compound; space group; case; theory; remark; result
amorphous In-Ga-Zn oxide (In:Ga:Zn = 10:1:1); -; "O atom (of a hydroxyl; neighbours Zn at 1.93 Å (which has 5 O), In at 2.08 Å (6 O); H at 0.996 Å; 1.0 Å from the defect) at interstitial H (charge +1; as a hydroxyl; nearest metals In at 2.6 Å, In at 2.6 Å, Zn at 2.7 Å, In at 2.8 Å and In at 3.3 Å)"; r²SCAN with half a core hole; "such values missed their lab check; a learned potential made the glass"; "oxygen K-edge absorption threshold shift ΔE relative to the same atom in the absence of the defect 2.28 eV; defect-induced shift of the same atom's O K-edge absorption centroid 2.05 eV"
Si–O bond cleavage in Si(OH)2F-OSi(OH)3 (a cluster model of SiO2) by H3PO4 in aqueous solution; -; 4 extra explicit H2O, [etchant] = 1 M, associative pathway; PBE0-D3(BJ)/SMD//B3LYP-D4; "this method missed its lab check; the change with temperature is unreliable"; "log10 k (Eyring, per bond, k in s⁻¹, 80 °C, 1 M etchant) 2.6; log10 k (Eyring, per bond, k in s⁻¹, 160 °C, 1 M etchant) 2.2"
gaseous Al(CH3)ClF; -; -; ωB97X-D3(BJ); -; dipole moment 2.23 D
reaction 9/13 ZrAl3(s) + Al(CH3)3(g) → 10/13 Al4C3(s) + 9/13 ZrC(s) + 9/2 H2(g); -; -; rev-vdW-DF2; this method missed its lab check, putting depositions too far uphill; "reaction energy without zero-point or thermal corrections 0.05 eV; Gibbs free energy of reaction at 200 °C and 1 bar partial pressure of each gas -2.14 eV; Gibbs free energy of reaction at 300 °C and 1 bar partial pressure of each gas -2.42 eV; Gibbs free energy of reaction at 400 °C and 1 bar partial pressure of each gas -2.72 eV"
slab model of the monoclinic ZrO2 (-111) surface (P21/c, free-standing, 6 cation layers); -; bare slab, 2 Ga_Zr + 1 V_O per 44 Å² cell, Ga in the topmost cation layer; PBEsol on r²SCAN+rVV10 geometries; not checked against measurements; "incorporation energy per Ga dopant from β-Ga2O3, with monoclinic ZrO2 as by-product 0.515 eV per Ga; change in the vacuum level difference across the slab relative to the undoped slab (surface closer to the dopants minus surface farther away) 0.25 eV"
zero-bias junction of FE Hf0.5Zr0.5O2(001) (Pca2_1) with Ti-terminated TiN(111) on both sides; -; 8 cation planes thick, ordered alloy, rock-salt TiN strained to fit the film, abrupt single-domain model, polarization counted from cubic fluorite, polarized from bottom to top, with one added O atom between cation planes 3 and 4 from the bottom, one per 79 Å², neutral cell, planes counted from the interface that the polarization points away from; r²SCAN+rVV10; "not checked against measurements; the film became distorted at an interface"; "defect-induced band shift in cation layer 1 with respect to the Fermi level 0.12 eV; defect-induced band shift in cation layer 2 with respect to the Fermi level 0.39 eV; defect-induced band shift in cation layer 3 with respect to the Fermi level 0.60 eV; defect-induced band shift in cation layer 4 with respect to the Fermi level 0.62 eV; defect-induced band shift in cation layer 5 with respect to the Fermi level 0.56 eV; defect-induced band shift in cation layer 6 with respect to the Fermi level 0.42 eV"
amorphous In-Ga-Zn-O (In:Ga:Zn = 3:1:1); -; O atom (bonded to 2 In, 1 Ga and 1 Zn at 1.80 to 2.26 Å), defect-free quenched configuration #5; HSE06 on r²SCAN geometries; "such values missed their lab check; a learned potential made the glass"; ¹⁷O quadrupole coupling C_Q (eQV_zz/h) -2.39 MHz
a-In-Zn-O (cation ratio In:Zn = 2:1); -; O atom (bonded to 3 In and 1 Zn at 2.03 to 2.20 Å), defect-free quenched configuration #8; HSE06 on r²SCAN geometries; "such values missed their lab check; a learned potential made the glass"; ¹⁷O quadrupole coupling C_Q (eQV_zz/h) -2.72 MHz
hexagonal La2O3; P-3m1; Al on La's site next to a vacancy of O, charge -2, spin 1, on the O site with 4 La at a mean 2.39 Å, about C1 symmetry, nucleus: La with 6 O at 2.35 to 2.84 Å, 3.83 Å from the atom with the most spin; DD-PBE0 on HSE06 geometries; "the ground state is unsure; probably depends on the cell's size"; ∫(ρ↑ − ρ↓) dV over the atom's Voronoi cell 0.136 electrons
gas-phase silylation Ir(hfac)(CO)2 + SiH4 → Ir(SiH3)(CO)2 + Hhfac; -; Hhfac: hexafluoroacetylacetone (enol), hfac: hexafluoroacetylacetonate; ωB97X-D3(BJ); -; "relative entropy ΔS of the singlet TS in step 1 of 2 at 298 K and 1 bar (separated reactants as zero) -141.7 J/(mol K); ZPE(TS) − ΣZPE(separated reactants) for step 1 of 2 on the singlet path 3.8 kJ mol⁻¹"
Sc_Al in the surface plane of γ-TiAl(110) (Al termination); -; indices given with respect to the four-atom unit cell; BEEF-vdW on rescaled rev-vdW-DF2 geometries; the same calculation in rev-vdW-DF2 missed its lab check on pure metals; "reaction energy ΔE for host + Sc(s) → Sc-substituted host + Al(s) 0.19 eV; impurity segregation energy, E(this site) − E(same site type 5.5 Å deep) -1.37 eV"
HF-covered rutile SnO2(110) (7.0 HF/nm², initially bare); -; 1.29 nm² supercell; r²SCAN+rVV10; sensitive to the slab's thickness; vacuum-level shift ΔE_vac from the unmodified surface, with the slab-interior potential as reference 0.45 eV
magnesium oxide; #225; aluminum–vacancy defect pair (Al_Mg–V_Mg), charge 0, spin 1/2, about Cs symmetry, nucleus: O with 6 Mg at 2.08 to 2.16 Å, 2.92 Å from the atom with the most spin, mean of 2 alike; HSE06; "HSE06, which gave the structure, may spread the hole too far; its structure isn't quite that of the measured centre"; "isotropic ¹⁷O hyperfine constant A_iso -2.30 MHz; electron–nuclear dipolar coupling constant T for ¹⁷O (A∥ = A_iso + 2T) -5.23 MHz; nuclear quadrupole coupling constant of ¹⁷O -0.71 MHz; electric field gradient asymmetry parameter 0.46; ∫(ρ↑ − ρ↓) dV over the atom's Voronoi cell 0.029 electrons; l = 0 projected spin population in the atom's PAW sphere 0.001 electrons"
anatase titanium dioxide; #141; iron atom occupying a titanium lattice site (Fe_Ti), μ_tot(q = 0) = 4 μB, μ_tot(q = -1) = 5 μB; DD-r²SCAN; such values missed their lab check; "E_rel (q = 0, from the q = -1 geometry) 1.05 eV; HR factor, q = 0, starting at the q = -1 geometry 20; ħω_eff, charge state q = 0, along the 0/-1 configuration coordinate 45 meV; E_rel (q = -1, from the q = 0 geometry) 1.19 eV; HR factor, q = -1, starting at the q = 0 geometry 26; ħω_eff, charge state q = -1, along the 0/-1 configuration coordinate 40 meV"
the product complex of the gas-phase abstraction Cu(dmap)2 + OH → Cu(CH3N(CH2)CH2CH(CH3)O)(dmap) + H2O; -; "singlet; dmap: 1-dimethylamino-2-propoxide"; PW6B95-D3(BJ)//ωB97X-D3(BJ); not checked against measurements; 298 K enthalpy referenced to the isolated reactants -213.9 kJ mol⁻¹
α-Al2O3; R-3c; Si on Al's site next to Si on Al's site, charge -1, spin 1/2, about C3 symmetry, nucleus: Al with 6 O at 1.84 to 2.03 Å, 3.16 Å from the atom with the most spin, mean of 3 alike; r²SCAN on HSE06 geometries; "this charge is never the stable one; the isotropic part lacks core polarization"; "²⁷Al Fermi contact coupling A_iso 7.78 MHz; ²⁷Al dipolar hyperfine coupling b (A_∥ = a_iso + 2b) 0.74 MHz"
transfer of the cyclo[CCHCHCHCH] ligand from adsorbed Ir(cyclo[CCHCHCHCH])(C2H4)2 to the Al/Ir-terminated IrAl(110) surface to leave adsorbed Ir(C2H4)2; -; -; harmonic transition-state theory on rev-vdW-DF2; "this method missed its lab check on barriers; an adsorbate's ring lies on the surface, and has nearly left its metal"; "lg(k_fwd/s⁻¹) at 200 °C 5.2; lg(k_fwd/s⁻¹) at 300 °C 6.8; lg(k_fwd/s⁻¹) at 400 °C 7.8"
product complex of the gas-phase protolysis Ir(acac)(CO)2 + HBr → IrBr(CO)2 + Hacac; -; "singlet; Hacac: acetylacetone (enol), acac: acetylacetonate"; ωB97X-D3(BJ); -; "Ir-O bond length (bond that breaks during the reaction) 2.12 Å; Ir-O Mayer bond order (bond broken by the reaction) 0.29; H-Br bond length (bond that breaks during the reaction) 4.08 Å; H-Br Mayer bond order (bond broken by the reaction) 0.00; Ir–Br distance (bond formed in the reaction) 2.46 Å; Mayer bond index of the Ir-Br bond that the reaction creates 0.72"
Al(Me-amd)Cl2 adsorbed on Al/Cu-terminated θ-CuAl2(101); -; Me-amd: N,N'-dimethylacetamidinate; detailed balance with unit sticking on optB88-vdW//rev-vdW-DF2; "the same calculation in rev-vdW-DF2 missed its lab check on binding energies; some starts fell apart, so it may be short-lived"; "log10 of the desorption rate constant in s⁻¹ at 200 °C 2.7; log10 of the desorption rate constant in s⁻¹ at 300 °C 5.5; log10 of the desorption rate constant in s⁻¹ at 400 °C 7.5"
(110)-oriented silicon with hydrogen surface termination outside the reaction site; -; "band of the antisymmetric deformation of GeH3 bonded to Ge (mixed with the antisymmetric deformation of GeH3 bonded to Si; 2 modes per cell) at the reacting site after the step Ge2H6(g) → GeH3* + GeH3* (at two bonded surface atoms (bare Si and bare Ge)), 1.3 nm² surface cell"; rev-vdW-DF2; the product may have lower forms; intensity-weighted average harmonic wavenumber 838 cm^-1
H interstitial in an amorphous In-Ga mixed oxide (In:Ga = 1:2 by moles of metal); -; average over samples; HSE06 (relaxed in HSE06) + transition-state theory with r²SCAN prefactors; "a learned potential made the glass; the activation energy is too high, to judge by measurements"; common logarithm of the defect's effective diffusion coefficient in cm² s⁻¹, 100 °C, E_F = E_C, trapping at charge -1 included -19.0
SiO2(101) (α-cristobalite) with 4.9 F nm⁻²; -; ligand transfer F* + PCl3 → Cl* + PFCl2, which hands Cl to a top Si atom (originally bonded to 3 O and 1 F), 1.63 nm² supercell; transition-state theory on ωB97M-V//r²SCAN+rVV10 with a CCSD(T) cluster correction; r2SCAN+rVV10 missed its lab check on barriers; "log10 of the pseudo-first-order rate constant in s⁻¹ per free site, from the gas at 1 Torr and 150 °C -24.7; log10 of the pseudo-first-order rate constant in s⁻¹ per free site, from the gas at 1 Torr and 250 °C -19.8; log10 of the pseudo-first-order rate constant in s⁻¹ per free site, from the gas at 1 Torr and 350 °C -16.4; log10 of the rate constant (s⁻¹) from the adsorbed state at 150 °C -17.1; log10 of the rate constant (s⁻¹) from the adsorbed state at 250 °C -11.6; log10 of the rate constant (s⁻¹) from the adsorbed state at 350 °C -7.8"
formation of Co(CH2CHCH)(CO)3* and H* from Co(CH2CHCH2)(CO)3* on the Co/Si-terminated CoSi(100) slab at an initial coverage of 14.1 Si* per nm²; -; supercell area of 1.56 nm²; optB88-vdW//rev-vdW-DF2; "this method puts whole depositions too far uphill; the surface itself rearranges; an adsorbed state may be short-lived"; reaction energy at infinite separation of the adsorbed species -0.77 eV
an N dangling bond (backed by three Ga) with added Cl near the interface of Si3N4 on the polar faces of Al0.25Ga0.75N; -; 1.0 Å into the Al0.25Ga0.75N from interface 2, the N face, (000-1), of Al0.25Ga0.75N against Si3N4; HSE06; "one site in one model; the passivant also bonds to other atoms"; "net spin moment, q = 0 0.00 Bohr magnetons; d(Cl–N), shortest bond of the Cl atom, q = 0 1.736 Å; IAO-based partial atomic charge on Cl at total charge 0 0.29 e"
amorphous In-Ga-Zn-O (In:Ga:Zn = 4:1:1); -; 102 O atoms, defect-free quenched configuration #5; r²SCAN; "such values missed their lab check; a learned potential made the glass"; "¹⁷O C_Q magnitude averaged over all sites 3.15 MHz; mean abs(C_Q) of ¹⁷O (37 sites, O–metal CN = 3) 4.57 MHz; mean abs(C_Q) of ¹⁷O (61 sites, O–metal CN = 4) 2.39 MHz; mean abs(C_Q) of ¹⁷O (4 sites, O–metal CN = 5) 1.68 MHz"
amorphous In-Ga-Zn-O (In:Ga:Zn = 3:2:1); -; O atom (bonded to 2 In and 2 Ga at 1.84 to 2.26 Å), defect-free quenched configuration #3; r²SCAN; "such values missed their lab check; a learned potential made the glass"; "¹⁷O quadrupole coupling C_Q (eQV_zz/h) -2.11 MHz; quadrupolar asymmetry parameter η_Q 0.39"
zinc blende indium phosphide; #216; antimony atom occupying an indium lattice site (Sb_In), most stable geometry for each charge state; HSE06; -; "hydrostatic strain-induced shift in formation energy for charge state q = +2 at ΔV/V = -1.5%, with E_F at the valence band maximum 38 meV; hydrostatic strain-induced shift in formation energy for charge state q = +2 at ΔV/V = +1.5%, with E_F at the valence band maximum -37 meV; change in defect formation energy at -2% biaxial strain in the (001) plane for charge state +2, with the Fermi level at the VBM 193 meV; change in defect formation energy at +2% biaxial strain in the (001) plane for charge state +2, with the Fermi level at the VBM 204 meV; strain-induced shift in formation energy for charge state q = +2 with E_F at the valence band maximum, uniaxial stress along [110], ε = -1% 114 meV; strain-induced shift in formation energy for charge state q = +2 with E_F at the valence band maximum, uniaxial stress along [110], ε = +1% 52 meV"
gas-phase abstraction Ru(PhEt)(chd) + F → Ru(cyclo[CH2CHCHCHCHCH])(PhEt) + HF; -; PhEt: ethylbenzene, chd: 1,3-cyclohexadiene; r²SCAN-D4//ωB97X-D3(BJ); the same calculation in ωB97M-V missed its lab check on activation energies; enthalpy of activation at 298 K (doublet pathway, from separated reactants) -188.7 kJ mol⁻¹
a-InGaZnO4 (cooling rate 3 K/ps); -; "O vacancy holding one H (charge 0; as H on metal; the missing O was bonded to 2 In and 1 Zn; nearest metals In at 1.9 Å, In at 2.1 Å, Zn at 2.1 Å, Ga at 3.3 Å and Zn at 3.4 Å)"; HSE06; "not checked against measurements; a learned potential made the glass; it may ionize in a larger cell"; relative energy E_rel (zero at the mean of the two neighboring charge states, positive for a never-stable form) 0.51 eV
a free-standing (011) film of 8 cation layers cut from non-polar orthorhombic (Pbcn) ZrO2; -; indexed on a 5.0 × 5.6 × 5.2 Å cell, with 2 H2O taken up on each face per 38 Å² cell; r²SCAN+rVV10; "not checked against measurements; the Pbcn crystal isn't quite a minimum; the bare film is only metastable; it may have no barrier to the lower form; sensitive to the arrangement of H; only metastable"; ionisation energy change ΔIE from the bare film (bulk band-edge reference, two-face average) 0.84 eV
reaction Ni(tmeda)Cl2* + SiI3* → Ni(tmeda)Cl* + SiClI3* on Ni/Si-terminated NiSi(010) (axes b < a < c); -; tmeda: tetramethylethylenediamine; r²SCAN+rVV10//rev-vdW-DF2; "the same calculation in rev-vdW-DF2 missed its lab check; an adsorbate has partly split; the surface itself rearranges; a reactant or product has no intact minimum; further bonds break past the saddle"; activation barrier from reactants adsorbed at infinite separation 0.26 eV
homogeneous gas-phase reaction of the Zr(N(CH3)2)4 precursor with SiH4 (silylated product Zr(N(CH3)2)3(SiH3), byproduct HN(CH3)2); -; -; transition-state theory with Eckart tunneling on ωB97M-V//ωB97X-D3(BJ); not checked against measurements; "log₁₀ reaction probability per collision (100 °C, high-pressure limit) -19.1; log₁₀ reaction probability per collision (200 °C, high-pressure limit) -15.9; log₁₀ reaction probability per collision (300 °C, high-pressure limit) -13.7; log₁₀ reaction probability per collision (400 °C, high-pressure limit) -12.2"